Calculated properties

Calculations on Te replacing S (Te_S) in lautite (CuAsS) (1 in 8) with DFT (PBE) yield a DOS within ~0.4 eV of EF of 0.127 states/eV per atom.

Calculations on WTaSe4 (P-6m2) with rev-vdW-DF2 yield a DOS within ~0.4 eV of EF of 0.372 states/eV per atom.

With revTPSS, we obtain for neutral Mo on the W site (Mo_W) in MoWTaN3 (P3m1) (24-atom cell) a DOS within ~0.4 eV of EF of 0.463 states/eV per atom.

With r2SCAN meta-GGA, we obtain for C replacing N (C_N) (site 2 of 3) in ordered Ta0.8Nb0.2N (P-6m2) (5% C) (remark: doubtful) a DOS within ~0.4 eV of EF of 0.118 states/eV per atom.